DFT results

1. cubic Ir2Si [Fm-3m]: DFT-r2SCAN electronic DOS in a window of about ±0.2 eV centered on the Fermi energy 0.779 states/eV per atom, mean Fermi velocity ⟨vF⟩ 6.801 10⁵ m/s, directionally averaged bare plasma frequency 9.159 eV, mean ρ0 × λ over crystal directions 5.189 10⁻¹⁶ Ω m²
2. SrMn2Sb2 [P-3m1]: AM05 (remark: not the ground state) electronic DOS in a window of about ±0.2 eV centered on the Fermi energy 1.272 states/eV per atom, spin polarisation of the electronic states near the Fermi level -54.33 %, maximum spin magnetic moment on a single atom 3.201 μ_B
3. A15 V3Ge [Pm-3n]: DFT-r2SCAN electronic DOS in a window of about ±0.2 eV centered on the Fermi energy 1.407 states/eV per atom
4. cubic Pd3In [Pm-3m]: optB86b-vdW electronic DOS in a window of about ±0.2 eV centered on the Fermi energy 0.827 states/eV per atom, mean Fermi velocity ⟨vF⟩ 3.457 10⁵ m/s
5. hexagonal TiNbSiC [P-6m2]: LDA (VWN) electronic DOS in a window of about ±0.2 eV centered on the Fermi energy 0.546 states/eV per atom
6. AlB4P5 [R3m]: WC electronic DOS in a window of about ±0.2 eV centered on the Fermi energy 0.091 states/eV per atom
7. D022 VNi3: r²SCAN+rVV10 electronic DOS in a window of about ±0.2 eV centered on the Fermi energy 0.610 states/eV per atom, mean Fermi velocity ⟨vF⟩ 2.932 10⁵ m/s
8. Sn5C3Si2 [Cm]: DFT (LDA) electronic DOS in a window of about ±0.2 eV centered on the Fermi energy 0.149 states/eV per atom
9. orthorhombic ZrRhPdAu [Pmmm]: DFT (LDA) electronic DOS in a window of about ±0.2 eV centered on the Fermi energy 0.200 states/eV per atom, mean Fermi velocity ⟨vF⟩ 3.562 10⁵ m/s
10. TaAu [Cmme]: WC electronic DOS in a window of about ±0.2 eV centered on the Fermi energy 0.745 states/eV per atom, mean Fermi velocity ⟨vF⟩ 4.759 10⁵ m/s
11. hexagonal Pt2Cu3Al3 [P-62m]: DFT-PBEsol electronic DOS in a window of about ±0.2 eV centered on the Fermi energy 0.274 states/eV per atom, Voigt–Reuss–Hill shear modulus 61.43 GPa, Hill-averaged Young's modulus 163.7 GPa, elastic modulus C11 240.5 GPa, elastic modulus C12 136.5 GPa, elastic modulus C13 113.9 GPa
12. orthorhombic Mo3CuAl2 [Amm2]: optB88-vdW electronic DOS in a window of about ±0.2 eV centered on the Fermi energy 0.778 states/eV per atom
13. TiTa2C2 [Immm]: DFT-r2SCAN electronic DOS in a window of about ±0.2 eV centered on the Fermi energy 0.431 states/eV per atom, directionally averaged bare plasma frequency 4.549 eV, mean ρ0 × λ over crystal directions 12.42 10⁻¹⁶ Ω m²
14. tetragonal Rh2PdZn3 [P4/mmm], at 12 gigapascals: DFT-HSE06 electronic DOS in a window of about ±0.2 eV centered on the Fermi energy 0.269 states/eV per atom
15. rhombohedral ordered Sn0.25Ge0.75 [R3m]: DFT (LDA) electronic DOS in a window of about ±0.2 eV centered on the Fermi energy 0.038 states/eV per atom
16. trigonal HfMoSe3Te [P3m1], at the lattice parameters of TiMoSe3Te: r²SCAN+rVV10 electronic DOS in a window of about ±0.2 eV centered on the Fermi energy 0.206 states/eV per atom